Simulation summary

1. Cs3Bi2Cl9 (10-11) surface (P321, trigonal), 10.8 Å film: MS0 (remark: doubtful: it includes the strain energy of another functional's geometry) surface formation energy 0.12 J/m2
2. WGeAs (0 1 0) surface (C2/m, monoclinic), 6.5 Å film: DFT-HSE06 work function φ 4.95 eV
3. HfO2 (Pbcn, orthorhombic): DFT-PBEsol ΔHf -3.53 eV per atom [expt.: HfO2 (monoclinic, P21/c): formation enthalpy -1113 kJ/mol, or -3.8457 eV/atom (298 K)]
4. Ta5WMo6 (Immm), (001) surface, 6.8 Å film: DFT-r2SCAN electronic density of states near the Fermi level (within about 0.2 eV) 1.048 states/eV per atom